Computed values

IrRhZnAl (P-43m)
functional: BEEF-vdW
heat of formation: -0.70 eV/atom

hP12-WB2 (P63/mmc)
functional: DFT-PBEsol
density of states within about 0.4 eV of the Fermi energy: 0.262 states/eV per atom